We ran DFT (PBEsol) on Si-site Al (5-fold site) in AuSi3Sr (I4mm) (1 out of 15) and found that its substitution energy is 0.08 eV.
When Ga-site Sn in AsGaInSb (Pmm2) (1 out of 8) is calculated with PET-OMat-S (machine-learned potential), the substitution energy is 0.44 eV.
When Zn-site In in CZTS (I-42m) (1 out of 4) is calculated with DFT-LDA (remark: doubtful: it includes the strain energy of another functional's geometry), the substitution energy is 1.09 eV.
We ran DFT (r2SCAN) on Cl substituting for Br in RbSn2AsBr2 (P-6m2) (1 in 8) and found that its substitution energy is -0.29 eV.
When Ba-site K in BST50 (Cm) (1 out of 4) is calculated with DFT (PBE) (remark: doubtful: it includes the strain energy of another functional's geometry), the substitution energy is 3.98 eV.
When Ga-site In in AlAs3Ga2 (Imm2) (1 out of 10) is calculated with DFT (PBEsol), the substitution energy is 0.28 eV.
When Sn-site Ga in Ge5Si2Sn (P3m1) (1 out of 4) is calculated with PET-OMat-S (machine-learned potential), the substitution energy is -0.16 eV.
When P-site Sn (next to 3 Al and 1 Ga) in AlGaP2 (R3m) (+4.5% equibiaxial strain in (0001) ∥ cubic {111}, replacing 1 in every 14) is calculated with DFT (PBEsol), the substitution energy is 2.33 eV.
When Ge-site Al (site 1 of 3) in Ge3Si5 (P1) (1 out of 12) is calculated with PW91 (remark: doubtful: it includes the strain energy of another functional's geometry), the substitution energy is 0.57 eV.
We ran MACE-MPA-0 (machine-learned potential) on Ge substituting for Si (site 1 of 3) in SnSiC2 (P3m1) (1 in 9) and found that its substitution energy is 0.96 eV.
We ran LAK on Ge-site Sb (next to 3 Si and 1 Sn) in C4Ge2Si5Sn (R3) (1 out of 4) (remark: doubtful: it includes the strain energy of another functional's geometry) and found that its substitution energy is 2.03 eV.
We ran SevenNet-0 (machine-learned potential) on Te-site Sb in cadmium telluride (Imm2) (biaxial ε_∥ = +1% on (110), doping level 1/16) and found that its substitution energy is 0.78 eV.
We ran AM05 on In-site Sn (site 2 of 2) in GaIn2Sb3 (P3m1) (1 out of 8) (remark: doubtful: it includes the strain energy of another functional's geometry) and found that its substitution energy is 0.63 eV.
When S-site As in cubic zinc sulfide (1 out of 16) is calculated with DFT (PBE), the substitution energy is 2.52 eV.
When Si-site Ge (site 1 of 8) in HfSi4TiW2 (Pm) (1 out of 16) is calculated with SevenNet-0 (machine-learned potential), the substitution energy is 0.36 eV.
We ran DFT (PBEsol) on P-site S in Ga4N3P (P-43m) (1 out of 4) (remark: doubtful) and found that its substitution energy is -1.09 eV.
When C substituting for N (next to 1 Al and 3 Ga) in Ga3AlN3P (P3m1) (1 in 12) is calculated with MACE-MPA-0 (machine-learned potential), the substitution energy is 2.48 eV.
We ran DFT (PBEsol) on Sn-site Pd in anatase-type tin dioxide (1 out of 10) (remark: doubtful: it includes the strain energy of another functional's geometry) and found that its substitution energy is 4.78 eV.
When Mo substituting for Cr in TiCrC2 (R-3m) (1 in 7) is calculated with DFT (r2SCAN), the substitution energy is -0.51 eV.
We ran r²SCAN+rVV10 on O-site N in lithium oxychloride (Pm-3m) (1 out of 8) (remark: doubtful: it includes the strain energy of another functional's geometry) and found that its substitution energy is 6.36 eV.
We ran PET-MAD-S 1.6 (machine-learned potential) on Sn-site Al in Si3Sn (P-4m2) (1 out of 8) and found that its substitution energy is -0.07 eV.
We ran DFT (PBE) on a substitutional Zn impurity in indium (Fm-3m) (1 out of 27) and found that its substitution energy is 0.41 eV.
We ran SevenNet-0+D3(BJ) (machine-learned potential) on Nb-site Zr in K2NbO6Ta (R3m) (1 out of 4) and found that its substitution energy is -0.69 eV.
When Se-site Br (site 1 of 2) in Mo2SSe2Te (P3m1) (1 out of 8) is calculated with PBE+D3(BJ), the substitution energy is 1.01 eV.
We ran SevenNet-l3i5 (machine-learned potential) on Al-site Zn in AlAsGaP (Pmm2) (1 out of 8) and found that its substitution energy is 0.70 eV.
When O-site Cl in modified-fluorite ruthenium dioxide (1 out of 16) is calculated with DFT (r2SCAN), the substitution energy is 2.89 eV.
We ran DFT (PBEsol) on Zr-site Hf in Ag2BaSb4Zr (P4mm) (1 out of 4) (remark: doubtful: it includes the strain energy of another functional's geometry) and found that its substitution energy is 0.65 eV.
When Sb substituting for Bi (next to 6 Se) in laitakarite (Bi4Se3) (R-3m) (1 in 16) is calculated with DFT-LDA (remark: doubtful: it includes the strain energy of another functional's geometry), the substitution energy is 0.32 eV.
When In-site Sn in AlAsInSb (P3m1) (1 out of 9) is calculated with SevenNet-l3i5 (machine-learned potential), the substitution energy is 0.52 eV.
When Au-site Co (site 1 of 2) in AgAu3Cs4O4 (Fmm2) (1 out of 9) is calculated with r²SCAN+rVV10 (remark: doubtful: it includes the strain energy of another functional's geometry), the substitution energy is -0.12 eV.
We ran DFT (r2SCAN) on Al-site Si in fluorite-type platinum dialuminide (Fm-3m) (1 out of 16) (remark: doubtful: it includes the strain energy of another functional's geometry) and found that its substitution energy is 0.50 eV.
When O-site P (site 5 of 6) in CdMg2O6Zn3 (P3m1) (1 out of 18) is calculated with SevenNet-0 (machine-learned potential), the substitution energy is 3.80 eV.